hcp Co (P63/mmc), vacancy-mediated silver diffusion on the cobalt sublattice, path: the lowest for long-range travel within one plane
functional: RPBE
remark: a rival form or path lies close; this method missed its lab check
lowest principal value of the saddle's elastic dipole less the ground state's orientation average (positive if it expands the crystal): -1.7 eV
middle principal value of the saddle's elastic dipole less the ground state's orientation average (positive if it expands the crystal): 3.2 eV
highest principal value of the saddle's elastic dipole less the ground state's orientation average (positive if it expands the crystal): 5.6 eV

ZrAl (Cmcm), interstitial Zr
functional: DFT-r2SCAN
remark: not checked against measurements; its lowest form is Zr on Al's site plus Al interstitial
migration volume (along b): -2.2 Å³
Vineyard attempt frequency (along b): 20 THz
magnitude of the saddle's imaginary frequency (along b): 1.4 THz

AlF3 adsorbed on Rh(111)
functional: optB88-vdW//rev-vdW-DF2
remark: the same calculation in rev-vdW-DF2 missed its lab check on binding energies
harmonic free energy of adsorption at 10 Pa (200 °C): -0.13 eV
harmonic free energy of adsorption at 10 Pa (300 °C): 0.11 eV
harmonic free energy of adsorption at 10 Pa (400 °C): 0.34 eV

amorphous InGaZnO4 of low density (5.24 g/cm³), O atom (bonded to 1 In, 1 Ga and 2 Zn; 3.08 Å from the defect) at interstitial H (charge +1; as a hydroxyl; nearest metals Ga at 2.5 Å, Zn at 2.7 Å, In at 2.9 Å, Ga at 3.0 Å and In at 3.0 Å)
functional: DFT-r2SCAN
remark: not checked against measurements; a learned potential made the glass; without the cell's charged background, about 0.2 eV higher per unit of positive charge; with the core hole its sign may differ
initial-state O 1s binding-energy shift (relative to its element's mean in the defect-free film): 0.34 eV
initial-state O 1s binding-energy shift (relative to the same atom without the defect): 0.07 eV

Al(Me-amd)(C2H5)2* dissociation into Al(Me-amd)(C2H5)* and C2H5* on Al/Sc-terminated Al3Sc(111), Me-amd: N,N'-dimethylacetamidinate
functional: harmonic transition-state theory on optB88-vdW//rev-vdW-DF2
remark: the same calculation in rev-vdW-DF2 missed its lab check on barriers
log10 of the forward rate constant in s⁻¹ (200 °C): 6.5
log10 of the forward rate constant in s⁻¹ (300 °C): 7.6
log10 of the forward rate constant in s⁻¹ (400 °C): 8.3
log10 of the backward rate constant in s⁻¹ (300 °C, per site at unit coverages): 4.6
log10 of the reaction probability per collision from the gas (300 °C): -0.7

gas-phase ligand exchange Zn(CH3)2 + Zn(C2H5)2 → Zn(C2H5)(CH3) + Zn(C2H5)(CH3)
functional: CCSD(T)//ωB97X-D3(BJ)
remark: not checked against measurements
reaction enthalpy at 298 K: 0.1 kJ/mol

aqueous-phase Ge(SiH3)3-SiH3, before any attack on the bond shown by the dash
functional: ωB97M-V/SMD//B3LYP-D4
Ge-Si Wiberg bond order (bond to the leaving group): 0.98
intrinsic atomic orbital charge on the central Ge: -0.31 e
intrinsic atomic orbital charge on the leaving Si: 0.46 e
HOMO energy: -9.599 eV
LUMO energy (may be a diffuse state): 0.896 eV

ZnMe2 adsorbed on hydroxylated wurtzite ZnO(0001), with 5.6 bridging OH per nm², coverage 0.92 per nm², reacted: split into ZnCH3 (on O) and CH3 (on Zn), 1 Zn-C bond opened
functional: rev-vdW-DF2//r2SCAN+rVV10
remark: not checked against measurements; the slab has an unscreened polarization field; other products may be lower
reactive adsorption energy from the gas (negative if exothermic): -1.43 eV

amorphous HfO2 with 6.7 OH per nm², reaction [C2H3O2]* + Ru(tmm)(CO)3 → [C2H3O2]Ru(tmm)(CO)2* + CO (Ru(tmm)(CO)3 = tricarbonyl(trimethylenemethane)ruthenium) at a full inhibitor layer of acetic acid (bound by AcOH + OH* → C2H3O2* + H2O; 6.7 per nm²), less one molecule per cell,, 1.19 nm² cell, gas at 10 Pa
functional: transition-state theory on rev-vdW-DF2//r2SCAN+rVV10
remark: not checked against measurements; an unconfirmed saddle; one patch of a glass that a learned potential made; with estimated vibrations
Arrhenius activation energy of the reaction from the adsorbed state (250 °C): 1.77 eV
log10 of the rate constant of the reaction from the adsorbed state in s⁻¹ (250 °C): -3.8
log10 of the reverse rate constant in s⁻¹ (250 °C): 6.2
log10 of the reaction probability per collision (250 °C): -17.9

gas-phase dissociative electron attachment e⁻ + SnF4(OMe2) → SnF4⁻ + Me2O
functional: PBE0-D3(BJ)//ωB97X-D3(BJ)
remark: not checked against measurements
thermochemical threshold energy at 0 K: -1.66 eV

a free-standing (011) film of 8 cation layers cut from monoclinic (P21/c) ZrO2, at +1.5% biaxial strain, bare
functional: HSE06 on r2SCAN+rVV10 geometries
remark: not checked against measurements; the k-mesh can miss a band edge
ionisation energy (mean of both faces): 6.88 eV
electron affinity (mean of both faces): 1.77 eV
calculated band gap (counting any surface states): 5.11 eV

hexagonal La2O3, silicon on the lanthanum site, with the pure elements as reservoirs
functional: DFT-HSE06
remark: a hybrid suits this metal reservoir poorly; not checked against measurements
formation energy with Fermi level in mid gap: 1.64 eV
most stable charge with Fermi level in mid gap: 1 e
formation energy with Fermi level at valence band top (charge +1): -1.00 eV

a-Si3N4 with 4.3 NH2/nm² and 4.3 NH/nm², reaction Ta(NtBu)(NMe2)3 → TaC10H27N4* (in which the surface's N-Si bond parts; Ta(NtBu)(NMe2)3 = (tert-butylimido)tris(dimethylamido)tantalum), 1.16 nm² cell
functional: HSE06-D3(BJ)//r2SCAN+rVV10
remark: not checked against measurements; its edge-sharing tetrahedra may be unusually reactive; one patch of a glass that a learned potential made; other bonds change too; the slab has a lower form
reaction energy (from the separated reactants to the adsorbed products): -1.68 eV

slab model of the monoclinic Hf0.5Zr0.5O2 (-111) surface (P21/c, free-standing, 2 cation layers), Hf and Zr in alternate planes, in-plane lattice relaxed, with areas as cut, bare
functional: HSE06 on r2SCAN+rVV10 geometries
remark: not checked against measurements; the k-mesh can miss a band edge
ionisation energy (face with the higher vacuum level): 8.00 eV
ionisation energy (face with the lower vacuum level): 7.86 eV
electron affinity (face with the higher vacuum level): 2.27 eV
electron affinity (face with the lower vacuum level): 2.13 eV
calculated band gap (counting any surface states): 5.73 eV

electron-impact ion-pair formation from gas-phase Ru(CO)2(N2) producing Ru(CO)(N2)⁻ and CO⁺
functional: ωB97M-V//ωB97X-D3(BJ)
remark: not checked against measurements
thermochemical threshold energy at 0 K: 14.69 eV

NbAs (I41md), free-standing (001) slab, 2.36 nm thick,, 16 atomic layers, unlike faces with the top one Nb-terminated, 300 K, current along the less conductive in-plane <100> axis
functional: PBEsol on rescaled r2SCAN geometries
remark: not checked against measurements
ballistic conductance per width: 7.95 G₀/nm
ballistic conductance per cross-sectional area: 0.264 ×10¹⁵ S/m²
ratio to the bulk's ballistic conductance per area: 4.85
ratio to the bulk's conductivity (at the same constant relaxation time): 3.41
share of the ballistic conductance in the majority spin channel: 51 %

wurtzite AlN (P63mc), N on Al's site, net spin 1 μB at charge +1 and 0 μB at charge 0
functional: DD-r2SCAN
remark: such values missed their lab check
relaxation energy (charge +1, from the geometry of charge 0): 1.59 eV
Huang Rhys factor (charge +1, from the geometry of charge 0): 24
effective phonon energy (charge +1, along the +1/0 configuration coordinate): 61 meV
relaxation energy (charge 0, from the geometry of charge +1): 1.02 eV
Huang Rhys factor (charge 0, from the geometry of charge +1): 13
effective phonon energy (charge 0, along the +1/0 configuration coordinate): 71 meV

BHF adsorbed on Mo(111)
functional: optB88-vdW//rev-vdW-DF2
remark: the same calculation in rev-vdW-DF2 missed its lab check
formation energy (against BH3(g), HF(g) and H2(g)): -2.84 eV

HfSiO4 (I41/amd), missing silicon atom, net spin 3 μB at charge +1 and 2 μB at charge 0
functional: HISS
remark: the same atoms are lower as another defect; the spin is unsure; such values missed their lab check
relaxation energy (charge +1, from the geometry of charge 0): 1.73 eV
Huang Rhys factor (charge +1, from the geometry of charge 0): 52
effective phonon energy (charge +1, along the +1/0 configuration coordinate): 29 meV
relaxation energy (charge 0, from the geometry of charge +1): 1.64 eV
Huang Rhys factor (charge 0, from the geometry of charge +1): 42
effective phonon energy (charge 0, along the +1/0 configuration coordinate): 34 meV

gas-phase reaction between NbCl5 and SiCl2 yielding the insertion product Nb(SiCl3)Cl4
functional: ωB97X-D3(BJ)
Nb-Cl distance (broken bond, in the product): 4.05 Å
Nb-Cl Mayer bond order (broken bond, in the product): 0.03
Nb-Si distance (new bond in the product): 2.57 Å
Nb-Si Mayer bond order (new bond in the product): 0.92
Si-Cl distance (new bond in the product): 2.03 Å
Si-Cl Mayer bond order (new bond in the product): 1.23

one Mn atom on free-standing pristine graphene, at 6% biaxial tension, where it lands
functional: r2SCAN+rVV10
remark: the spin state depends on the k-mesh
Hirshfeld moment of Mn: 5.53 μB
net spin moment: 5.02 μB

HfC (Fm-3m), vacancy-mediated copper diffusion, on C's site, paired with a vacancy of C, rich limits set by the pure elements or spontaneous vacancies, ignoring other compounds
functional: PBEsol on r2SCAN geometries
remark: the same calculation in r2SCAN missed its lab check; diffusion in real samples may be far faster
activation energy of diffusion with equilibrium vacancies (Hf-rich): 3.19 eV
activation energy of diffusion with equilibrium vacancies (C-rich): 4.41 eV

amorphous oxide with a metal composition of In:Ga:Zn = 1:3:6, In atom (bonded to 5 O; 3.33 Å from the defect) (the higher in coupling of 2 such) at an O vacancy holding one H (charge -1; as H on metal; the missing O was bonded to 2 In, 1 Ga and 1 Zn; nearest metals In at 2.0 Å, Zn at 2.0 Å, Ga at 2.5 Å, In at 2.6 Å and Zn at 3.1 Å)
functional: LAK on r2SCAN geometries
remark: such values missed their lab check, which had only other elements; a learned potential made the glass; the structure isn't a minimum in HSE06; metals trap two of the electrons, and in HSE06 such forms are almost never as stable as charge +1; includes a lasting rearrangement of the glass
quadrupole coupling C_Q of ¹¹⁵In: 227 MHz

cleavage of Al(CH3)3* into Al(CH3)2* and CH3* on the aluminum-terminated (001) face of theta-CuAl2 already bearing 4.1 adsorbed CH3 per square nanometer, 1.46 nm² cell
functional: harmonic transition-state theory on r2SCAN+rVV10//rev-vdW-DF2
remark: the same calculation in rev-vdW-DF2 missed its lab check on clean surfaces' barriers; the saddle has no imaginary mode on a rigid slab; the surface itself rearranges; may be too fast, as any rise to the separated fragments isn't counted
log10 of the reaction probability per collision from the gas (300 °C, if the layer doesn't block it): 0.0

second transition state in the aqueous cleavage of the Ti-O bond of Ti(OH)3-OTi(OH)3 (a cluster model of TiO2) by HO2⁻ (keeping its O-O bond), 3 further explicit waters, etchant at 1 mol/L, a path on which the metal first binds the new group; at this point: H transfer
functional: ωB97M-V/SMD//B3LYP-D4
Ti-O Wiberg bond order (bond to the leaving group): 0.91
intrinsic atomic orbital charge on the central Ti: 1.48 e
intrinsic atomic orbital charge on the leaving O: -0.79 e

amorphous oxide with a metal composition of In:Ga:Zn = 2:1:2, In atom (neighbours O at 2.02, 2.03, 2.14 and 2.22 Å; nearest metal Zn at 2.97 Å; 2.06 Å from the defect) at an O vacancy (charge +1; the missing O was bonded to 1 In, 1 Ga and 1 Zn; nearest metals Ga at 1.7 Å, Zn at 1.9 Å, In at 2.1 Å, Zn at 3.3 Å and In at 3.4 Å)
functional: HSE06 on r2SCAN geometries
remark: a learned potential made the glass; this form is never the stable one in HSE06
net s spin on the atom (in its PAW sphere): 0.022 electrons
net p spin on the atom (in its PAW sphere): 0.026 electrons
net d spin on the atom (in its PAW sphere): 0.011 electrons

PdSbSe (P213), r2SCAN structure
functional: LAK + Boltzmann transport with a constant mean free path
remark: the same calculation in r2SCAN missed its lab check; the mean Hall coefficient's sign depends on the scattering that is assumed
ordinary weak-field Hall coefficient at 295 K (negative if electron-like): 5.82 ×10⁻¹⁰ m³/C

Ta (Im-3m), randomly located nitrogen interstitial defects (N_i), 3.0 per 100 lattice sites
functional: r2SCAN on PBEsol geometries
rough share of the projected density of states at the Fermi level (on Ta): 100 %
rough share of the projected density of states at the Fermi level (on N): 0.0 %

wurtzite GaN alloyed with Mg and Sn at 4.17% and 4.17% of the cation sites, respectively, stress-free, one quasi-random Ga44Mg2Sn2N48 cell
functional: DFT (LDA)
remark: the same calculation in r2SCAN+rVV10 missed its lab check
optical permittivity perpendicular to c: 5.74
optical permittivity along c: 5.92

amorphous oxide with a metal composition of In:Ga:Zn = 3:1:2, O atom (bonded to 3 In; 3.44 Å from the defect) at an O vacancy holding two H (charge +2; as one H on metal and a hydroxyl; the missing O was bonded to 2 In and 1 Ga; nearest metals In at 2.1 Å, In at 2.4 Å, Ga at 2.4 Å, Ga at 3.2 Å and Zn at 3.5 Å)
functional: HSE06 on r2SCAN geometries
remark: such values missed their lab check; a learned potential made the glass
quadrupole coupling C_Q of ¹⁷O: 5.13 MHz

anatase polymorph of TiO2 with 1 Y and 1 Ta incorporated substitutionally at Ti sites for every 8 formula units, lowest arrangement found, stress-free, space group P1, the ideal anatase cell's axes a ≤ b
functional: DFT (LDA)
remark: the same calculation in r2SCAN+rVV10 missed its lab check; the cell is polar, so this may be a frozen ferroelectric's response
soft-mode frequency along a: 147 cm-1
soft-mode frequency along b: 30 cm-1
soft-mode frequency along c: 267 cm-1
soft-mode share of the ionic permittivity along a: 0.12
soft-mode share of the ionic permittivity along b: 0.46
soft-mode share of the ionic permittivity along c: 0.22

indium-doped wurtzite AlN (8.33% of cation sites), (0001) film at +1% biaxial strain, one quasi-random Al44In4N48 cell, uniform polarization reversal through the layered hexagonal structure
functional: DFT-PBEsol
remark: not checked against measurements
switching barrier: 363.0 meV per formula unit
energy of the reversed state relative to the start, with the dopants left in place: 0.0 meV per formula unit
spontaneous polarization (half the charge switched along c): 126.9 μC/cm²